DFT results

compound; system; functional; remark; ¹¹⁵In quadrupole coupling C_Q (eQV_zz/h) [MHz]
amorphous In-Zn-O with In:Zn = 5:1; In atom (bonded to 5 O at 2.08 to 2.21 Å), defect-free, melt-quenched sample 6; HSE06 on r2SCAN geometries; "such values missed their lab check, which had only other elements; a learned potential made the glass"; 227